Calculated properties

Formula, Case, Method, Remark, Result
non-crystalline In-Zn oxide of metal composition In:Zn = 5:1, "O atom (bonded to 4 In; to 3 In without the defect; 2.73 Å from the defect) at an O vacancy (charge 0; the missing O was bonded to 4 In; nearest metals In at 1.8 Å, In at 2.0 Å, In at 2.8 Å, In at 2.8 Å and In at 3.7 Å)", r2SCAN meta-GGA, not checked against measurements; a learned potential made the glass; the structure isn't a minimum in HSE06; it may ionize in a larger cell; includes a lasting rearrangement of the glass; with the core hole its sign may differ, O 1s XPS binding energy shift (initial-state approximation) referenced to the mean of all O sites in the defect-free film -0.43 eV; initial-state chemical shift of the O 1s XPS binding energy from the same atom's defect-free value 0.03 eV
amorphous In-Ga-Zn-O (In:Ga:Zn = 1:1:2), "O atom (bonded to 2 In and 2 Zn; 3.86 Å from the defect) at interstitial H (charge -1; as H on metal; nearest metals Zn at 1.7 Å, In at 1.9 Å, Zn at 3.2 Å, Ga at 3.3 Å and Ga at 3.3 Å)", r2SCAN meta-GGA, "not checked against measurements; a learned potential made the glass; usually not the lowest form at this charge; without the cell's charged background, about 0.2 eV higher per unit of positive charge; with the core hole its sign may differ", O 1s XPS binding energy shift (initial-state approximation) referenced to the mean of all O sites in the defect-free film -0.10 eV; initial-state chemical shift of the O 1s XPS binding energy from the same atom's defect-free value -0.01 eV
melt-quenched amorphous InGaZnO₄ (quench rate 3 K/ps), "O atom (bonded to 2 Ga and 1 Zn; 2.31 Å from the defect) at an O vacancy (charge 0; the missing O was bonded to 2 Ga and 1 Zn; nearest metals Ga at 1.4 Å, Zn at 1.4 Å, Ga at 2.1 Å, Zn at 3.5 Å and Zn at 3.6 Å)", r2SCAN meta-GGA, not checked against measurements; a learned potential made the glass; with the core hole its sign may differ, O 1s XPS binding energy shift (initial-state approximation) referenced to the mean of all O sites in the defect-free film -0.23 eV; initial-state chemical shift of the O 1s XPS binding energy from the same atom's defect-free value 0.35 eV
non-crystalline In-Ga oxide of metal composition In:Ga = 1:5, "O atom (bonded to 3 Ga; 3.36 Å from the defect) at interstitial H (charge +1; as a hydroxyl; nearest metals Ga at 2.4 Å, Ga at 2.6 Å, In at 2.7 Å, Ga at 2.9 Å and Ga at 3.6 Å)", r2SCAN meta-GGA, "not checked against measurements; a learned potential made the glass; without the cell's charged background, about 0.2 eV higher per unit of positive charge; with the core hole its sign may differ", O 1s XPS binding energy shift (initial-state approximation) referenced to the mean of all O sites in the defect-free film -0.17 eV; initial-state chemical shift of the O 1s XPS binding energy from the same atom's defect-free value 0.05 eV
non-crystalline Ga-Zn oxide of metal composition Ga:Zn = 1:5, "O atom (bonded to 5 Zn; 3.92 Å from the defect) at an O vacancy holding one H (charge +1; as H on metal; the missing O was bonded to 4 Zn; nearest metals Zn at 1.7 Å, Zn at 2.1 Å, Zn at 2.8 Å, Zn at 3.2 Å and Zn at 3.6 Å)", r2SCAN meta-GGA, "not checked against measurements; a learned potential made the glass; includes a lasting rearrangement of the glass; without the cell's charged background, about 0.2 eV higher per unit of positive charge; with the core hole its sign may differ", O 1s XPS binding energy shift (initial-state approximation) referenced to the mean of all O sites in the defect-free film -0.35 eV; initial-state chemical shift of the O 1s XPS binding energy from the same atom's defect-free value 0.05 eV
amorphous In-Ga-Zn-O (In:Ga:Zn = 3:1:2), "O atom (bonded to 1 In and 3 Zn; 3.48 Å from the defect) at an O vacancy holding one H (charge -1; as H on metal; the missing O was bonded to 3 In and 1 Zn; nearest metals In at 1.7 Å, In at 2.1 Å, In at 2.5 Å, In at 2.7 Å and Zn at 3.7 Å)", r2SCAN meta-GGA, "not checked against measurements; a learned potential made the glass; it may ionize in a larger cell; metals trap two of the electrons, and in HSE06 such forms are almost never as stable as charge +1; without the cell's charged background, about 0.2 eV higher per unit of positive charge; with the core hole its sign may differ", O 1s XPS binding energy shift (initial-state approximation) referenced to the mean of all O sites in the defect-free film 0.04 eV; initial-state chemical shift of the O 1s XPS binding energy from the same atom's defect-free value -0.21 eV
amorphous In-Ga-Zn oxide (In:Ga:Zn = 5:1:6), "O atom (bonded to 1 In, 1 Ga and 1 Zn; 2.92 Å from the defect) at an O vacancy holding two H (charge +2; as one H on metal and a hydroxyl; the missing O was bonded to 2 In and 1 Ga; nearest metals Ga at 1.7 Å, In at 2.1 Å, Zn at 3.2 Å, In at 3.3 Å and Zn at 3.4 Å)", r2SCAN meta-GGA, "not checked against measurements; a learned potential made the glass; without the cell's charged background, about 0.2 eV higher per unit of positive charge; with the core hole its sign may differ", O 1s XPS binding energy shift (initial-state approximation) referenced to the mean of all O sites in the defect-free film 0.29 eV; initial-state chemical shift of the O 1s XPS binding energy from the same atom's defect-free value -0.14 eV
amorphous In-Ga-Zn oxide (In:Ga:Zn = 2:1:2), "O atom (bonded to 1 In, 1 Ga and 2 Zn; 2.72 Å from the defect) at an O vacancy holding one H (charge -1; as H on metal; the missing O was bonded to 1 In, 1 Ga and 1 Zn; nearest metals Ga at 1.8 Å, Zn at 2.0 Å, In at 2.5 Å, Zn at 3.0 Å and Zn at 3.3 Å)", r2SCAN meta-GGA, "not checked against measurements; a learned potential made the glass; it may ionize in a larger cell; metals trap two of the electrons, and in HSE06 such forms are almost never as stable as charge +1; includes a lasting rearrangement of the glass; without the cell's charged background, about 0.2 eV higher per unit of positive charge; with the core hole its sign may differ", O 1s XPS binding energy shift (initial-state approximation) referenced to the mean of all O sites in the defect-free film 0.34 eV; initial-state chemical shift of the O 1s XPS binding energy from the same atom's defect-free value 0.00 eV
amorphous In-Zn oxide (In:Zn = 1:1), "O atom (bonded to 3 In and 1 Zn; 3.32 Å from the defect) at an O vacancy holding one H (charge +1; as H on metal; the missing O was bonded to 1 In and 3 Zn; nearest metals Zn at 1.9 Å, Zn at 2.0 Å, Zn at 2.2 Å, In at 2.4 Å and Zn at 3.0 Å)", r2SCAN meta-GGA, "not checked against measurements; a learned potential made the glass; without the cell's charged background, about 0.2 eV higher per unit of positive charge; with the core hole its sign may differ", O 1s XPS binding energy shift (initial-state approximation) referenced to the mean of all O sites in the defect-free film 0.27 eV; initial-state chemical shift of the O 1s XPS binding energy from the same atom's defect-free value 0.10 eV
amorphous In-Ga-Zn oxide (In:Ga:Zn = 4:1:1), "O atom (bonded to 2 In and 2 Ga; to 1 In, 2 Ga and 1 Zn without the defect; 2.62 Å from the defect) at interstitial H (charge -1; as H on metal; nearest metals Zn at 1.7 Å, Ga at 1.7 Å, Zn at 2.3 Å, Zn at 2.7 Å and Ga at 3.1 Å)", r2SCAN meta-GGA, "not checked against measurements; a learned potential made the glass; usually not the lowest form at this charge; without the cell's charged background, about 0.2 eV higher per unit of positive charge; with the core hole its sign may differ", O 1s XPS binding energy shift (initial-state approximation) referenced to the mean of all O sites in the defect-free film 0.04 eV; initial-state chemical shift of the O 1s XPS binding energy from the same atom's defect-free value -0.17 eV
amorphous In-Ga-Zn oxide (In:Ga:Zn = 1:3:2), "O atom (bonded to 1 In, 1 Ga and 2 Zn; 3.75 Å from the defect) at interstitial H (charge +1; as a hydroxyl; nearest metals Ga at 2.4 Å, Zn at 2.5 Å, Zn at 2.8 Å, Zn at 2.9 Å and Zn at 2.9 Å)", r2SCAN meta-GGA, "not checked against measurements; a learned potential made the glass; without the cell's charged background, about 0.2 eV higher per unit of positive charge; with the core hole its sign may differ", O 1s XPS binding energy shift (initial-state approximation) referenced to the mean of all O sites in the defect-free film 0.27 eV; initial-state chemical shift of the O 1s XPS binding energy from the same atom's defect-free value 0.01 eV
amorphous In-Ga-Zn-O (In:Ga:Zn = 1:1:4), "O atom (neighbours Ga at 1.84 Å (which has 4 O), Zn at 1.91 Å (4 O), Zn at 1.94 Å (4 O)), defect-free, quenched sample 4", r2SCAN meta-GGA, not checked against measurements; a learned potential made the glass, O 1s XPS binding energy shift (initial-state approximation) referenced to the mean of all O sites in the defect-free film -0.37 eV